Calculated properties

SG4 predicts that magnesium substituting for indium in Ga2In4PdLa (P4/mmm) (1-in-16 replacement) has a DOS near E_F (about ±0.4 eV) of 0.295 states/eV per atom.
PBEsol+DMFT gives germanium substituting for aluminum in Al2CoFe (P4/mmm) (1-in-16 replacement) a largest long-lived d-shell local moment in the paramagnetic state of 0.442 Bohr magnetons and a highest instantaneous on-site magnetic moment of the d electrons of 1.672 Bohr magnetons.
MACE-MPA-0 (machine-learned potential) gives CoLaBC (Cc) a G_H of 57.13 GPa, a VRH Young's modulus of 151.5 GPa, a highest phonon frequency at q = 0 for the cell used in the calculation of 1112 cm-1, a mixing enthalpy with respect to Cc LaCoC2 and Cc LaCoB2 of -45.20 meV per atom, a Poisson's ratio (Voigt–Reuss–Hill average) of 0.326 and a longitudinal wave velocity of the polycrystalline aggregate of 5.825 km s⁻¹.
DFT-r2SCAN gives Zn substituting for Mn in LaYMn4Si4 (P4/mmm) (1 in 12) (remark: doubtful: the cells may be in different spin or electronic states, so their differences needn't come from the stated change) a DOS near E_F (about ±0.4 eV) of 0.551 states/eV per atom, a degree of spin polarisation around E_F of -35.34 %, a net spin magnetization integrated over the cell of 38.7 Bohr magnetons and a maximum local spin moment of 3.666 Bohr magnetons.
PET-MAD-S 1.6 (machine-learned potential) gives a neutral Sb-on-Au antisite (next to 5 In and 3 Sb) in Au4In3Sn3Sb2 (Cm) (36-atom cell, from the pure elements) (remark: doubtful) an E_f of 1.3 eV.
vdW-DF-cx predicts that rhenium substituting for zirconium in ferroelectric orthorhombic zirconium(IV) oxide (1-in-8 replacement) (remark: doubtful: it includes the strain energy of another functional's geometry) has an energy of substitution of 8.1 eV.
DFT-HSE06 gives the spinel manganese(IV) oxide(001) surface (6.0-Å-thick slab) (remark: not the ground state) a specific surface energy of 1.2 J m⁻².
DFT-r2SCAN gives the (110) surface of TiVO4 (C2221) (13.8 Å film) an E_vac − E_CBM of 5.1 eV.
r2SCAN+D3(BJ) gives an isolated sheet of Sn2MgO3 (Pmmn) (2-layer slab) an electron effective mass of 0.48 m_e.
PBEsol+DMFT predicts that the Al5Ni2Pt2Ru(110) surface (P4mm) (6.4-Å-thick slab) has a largest long-lived d-shell local moment in the paramagnetic state of 0.104 Bohr magnetons, a highest instantaneous on-site magnetic moment of the d electrons of 1.413 Bohr magnetons and a quasiparticle mass enhancement factor m*/m_b of 1.146.
PBEsol+DMFT predicts that VZr4C2N3 (Imm2) has a largest long-lived d-shell local moment in the paramagnetic state of 0.432 Bohr magnetons and a highest instantaneous on-site magnetic moment of the d electrons of 1.846 Bohr magnetons.
MS-B86bl predicts that the Al3PtY3Si2(10-10) surface (P-62m) (17.8-Å-thick slab) has a work function φ of 2.8 eV.
r2SCAN-L predicts that a neutral vacancy on the silicon sublattice (next to 2 Ge and 2 Si) in Ge2SiC (Pm) (24-atom supercell, referenced to the pure elements) (remark: doubtful: it includes the strain energy of another functional's geometry) has an E_f of 1.3 eV.
DFT-r2SCAN gives vanadium substituting for tantalum in NiTa (P4/nmm) (1-in-16 replacement) an a-axis length of 3.131 Å, a c lattice constant of 5.759 Å, an average distance from the dopant site to its 14 nearest neighbors of 2.824 Å and a ΔV_atom/V_atom of -0.989 %.
optB88-vdW gives a (001)-oriented film of Ga2AuBa (~14 Å thick, indexed on the ordered crystal's axes) a work function φ of 3.5 eV.
DFT-r2SCAN gives the MoTa(100) surface (P4/nmm) (4.8-Å-thick slab) a work function φ of 3.8 eV.
DFT-HSE06 predicts that the Pd2Co3Fe5(101) surface (P4/mmm) (8.1-Å-thick slab) (remark: doubtful: it includes the strain energy of another functional's geometry) has a specific surface energy of 2.2 J m⁻².
DFT-HSE06 gives Ti4La3LiO12 (Cm) a DOS near E_F (about ±0.4 eV) of 0.237 states/eV per atom.
HISS+SOC predicts that the SnFr2I4(100) surface (I4/mmm) (9.2-Å-thick slab) has a theoretical band-gap energy of 1.7 eV.
DFT-HSE06 gives ruthenium substituting for rhenium in ReSTe (I-4m2) (1-in-8 replacement) a theoretical widest band gap in the vicinity of the Fermi level of 0.283 eV, a theoretical ε(lowest unoccupied) − ε(highest occupied) of 0.283 eV, a net spin magnetization integrated over the cell of 1 Bohr magnetons and a maximum local spin moment of 0.441 Bohr magnetons.
DFT-PBEsol predicts that copper substituting for magnesium in Zn3MgCa2 (P6_3/mmc) (1-in-6 replacement) has an energy of substitution of 0.0 eV.
DFT-PBEsol gives Ga4ZnAs4S (R3m) a m_h* (harmonic average over directions) of 0.105 m_e, a G_H of 41.41 GPa, a VRH Young's modulus of 103.8 GPa, a C11 of 133.6 GPa and a C12 of 42.25 GPa.
OFR2 gives Ru3TaSi2 (P4/mmm) an atomic volume of 13 Å3/atom.
B1WC gives In substituting for Zr in Rb2ZrCl4Br2 (C2/m) (1 in 4) (remark: doubtful) a net spin magnetization integrated over the cell of 1 Bohr magnetons.
DFT-PBEsol predicts that the neutral boron self-interstitial in OsPuB4 (Cmmm) (calculated in a cell of 24 atoms) (remark: not the ground state) has a greatest distance moved by any host atom of 0.666 Å.
PBEsol+DMFT predicts that Ni3MnTeSe3 (R3m) has a largest long-lived d-shell local moment in the paramagnetic state of 0.391 Bohr magnetons, a highest instantaneous on-site magnetic moment of the d electrons of 2.179 Bohr magnetons and a quasiparticle mass enhancement factor m*/m_b of 1.376.
DFT-PBEsol gives the GaCu4Te5(11-20) surface (R3m) (8.3-Å-thick slab) a work function φ of 4.9 eV.
PET-OMat-S (machine-learned potential) gives the AgCs2Cl7(010) surface (I4/mmm) (11.3-Å-thick slab) a specific surface energy of 0.1 J m⁻².
rMS-RPBEl gives the BiTeS(010) surface (C2/m) (6.4-Å-thick slab) (remark: doubtful: it includes the strain energy of another functional's geometry) a specific surface energy of 0.3 J m⁻².
DFT (LDA) gives bismuth substituting for tellurium (next to 3 Mn and 1 Pd) in PdMnTe2 (R3m) (1-in-14 replacement) a DOS near E_F (about ±0.4 eV) of 0.529 states/eV per atom, a degree of spin polarisation around E_F of 19.93 %, a net spin magnetization integrated over the cell of 24.16 Bohr magnetons and a maximum local spin moment of 3.800 Bohr magnetons.
r2SCAN+rVV10 predicts that the CuCo2Zr2(100) surface (P4/mbm) (13.2-Å-thick slab) has a DOS near E_F (about ±0.2 eV) of 1.016 states/eV per atom.
DFT-PBEsol predicts that a neutral vacancy on the tungsten sublattice in Rh2MoW (Pmm2) (32-atom supercell, referenced to the pure elements) has an E_f of 3.1 eV.